First-principles data

| compound | symmetry | system | theory | Sn isomer shift relative to CaSnO3 or SnO2 [mm/s] | quadrupole splitting ΔE_Q of Sn [mm/s] | tin electric field gradient (V_zz) [×10²¹ V/m²] | η_Q(Sn) |
|---|---|---|---|---|---|---|---|
| SrCaSn2Br8 | P2/m | 119Sn Mössbauer spectrum | r²SCAN+rVV10 | 4.27 | 0.13 | -1.56 | 0.46 |